DFT results

## pristine Ru(0001), reaction [C4H4S]* + Ru(tmm)(CO)3 → [C4H4S]Ru(tmm)(CO)2* + CO (Ru(tmm)(CO)3 = tricarbonyl(trimethylenemethane)ruthenium) at a full inhibitor layer of thiophene (bound by thiophene → C4H4S*; 2.5 per nm²), less one molecule per cell,, in-plane cell area 1.57 nm², pressure of the gas 10 Pa
transition-state theory on r2SCAN+rVV10 results
remark: not checked against measurements; from a constrained structure, not a true saddle; other bonds change too; the top may be a constrained point on the way into the layer; with estimated vibrations
log₁₀ of the net reaction rate per surface site (s⁻¹) at 150 °C, side reactions ignored: 3.0
log₁₀ of the net reaction rate per surface site (s⁻¹) at 250 °C, side reactions ignored: 2.1
log₁₀ of the net reaction rate per surface site (s⁻¹) at 350 °C, side reactions ignored: 1.6

## m-hafnium(IV) oxide, V_{O}–V_{O} pair, charge -3, spin 1/2, on the O site with 4 Hf at a mean 2.20 Å and the O site with 4 Hf at a mean 2.20 Å, about Ci symmetry, nucleus: Hf with 6 O at 2.06 to 2.28 Å, 3.36 Å from the atom with the most spin, mean of 2 alike
r2SCAN on HSE06 geometries results
∫(ρ↑ − ρ↓) dV over the atom's Voronoi cell: 0.071 electrons

## gas-phase ligand exchange between SiH2Cl2 and Zn(C2H5)2 to form SiHCl2CH2CH3 and ZnH(C2H5)
transition-state theory with Eckart tunneling on r2SCAN-D4//ωB97X-D3(BJ) results
remark: not checked against measurements
log10 of the bimolecular rate constant in cm³/(molecule·s) at 100 °C (high-pressure limit): -28.4
log10 of the bimolecular rate constant in cm³/(molecule·s) at 200 °C (high-pressure limit): -25.7
log10 of the bimolecular rate constant in cm³/(molecule·s) at 300 °C (high-pressure limit): -23.9
log10 of the bimolecular rate constant in cm³/(molecule·s) at 400 °C (high-pressure limit): -22.6

## ordered Sc0.125Al0.875N in No. 8, point defect C_{i}, alloy with an ordered atomic arrangement
DD-RSH-CAM results
remark: a lower state may be missing; this method missed its lab check on levels
emission FWHM at 300 K for hole capture in charge state 0: 0.86 eV

## gaseous Ta(NH2), name: amidotantalum
r2SCAN-D4//ωB97X-D3(BJ) results
remark: the singlet is spin-contaminated, so the true gap is probably about twice this
E(singlet) − E(triplet): 0.32 eV

## gas-phase reaction RuBr2 → RuBr + Br
PBE0-D3(BJ) results
remark: not checked against measurements; spin-orbit coupling is treated only roughly
BDE at 298 K: 341.4 kJ/mol
reaction entropy change at 298 K, 1 bar: 126 J/(mol K)

## transition state 1 of the Si(OH)2F-OSiH3 + OH⁻ reaction in water (Si–O scission, cluster model of SiO2), 1 further explicit water, etchant at 1 mol/L, associative path; at this point: Si-O forms and H transfer
ωB97M-V/SMD//B3LYP-D4 results
Si-O WBO (bond to leaving group): 0.70
IAO atomic charge at the Si centre: 1.95 e
IAO charge on the leaving O: -1.02 e
Wiberg bond order (WBO) of the forming silicon–oxygen bond: 0.18

## chlorinated α-Al2O3(0001) (terminal Cl: 5.1 nm⁻², bridging OH: 5.1 nm⁻²), etch step *AlCl + *O + HF(g) + HF(g) → *AlCl-F + *O-H + HF(g) (HF splitting its H-F bond over AlCl and O, with a second HF as the proton's relay), in-plane cell area of 1.37 nm²
HSE06-D3(BJ)//r2SCAN+rVV10 results
remark: not checked against measurements; a higher saddle may lie on the way; the saddle covers only a later part of the step; the saddle covers only part of the step
backward barrier from the surface-bound products: 0.38 eV